1. Si(100)-(2×1), with one H on each dimer atom, GeCl4 adsorbed, 1.18 nm² cell: transition-state theory on HSE06-D3(BJ)//r²SCAN+rVV10 (remark: not checked against measurements) log10 k_des (k_des in s⁻¹) for desorption of the intact molecule at 150 °C 11.3, log10 k_des (k_des in s⁻¹) for desorption of the intact molecule at 250 °C 12.2, log10 k_des (k_des in s⁻¹) for desorption of the intact molecule at 350 °C 12.8, log10 k_des (k_des in s⁻¹) for desorption of the intact molecule at 450 °C 13.1
2. pristine W(110), reaction AlMe2(OiPr) → AlC4H10O* + CH3* (AlMe2(OiPr) = isopropoxodimethylaluminium), 1.13 nm² cell, gas at 10 Pa: transition-state theory on r²SCAN+rVV10 (remark: this method missed its lab check on sticking probabilities; an unconfirmed saddle; with estimated vibrations) log10 of the rate constant of the reverse reaction in s⁻¹ at 250 °C 8.0, log10 of the forward rate per site in s⁻¹ at 250 °C, ignoring the reverse reaction 4.3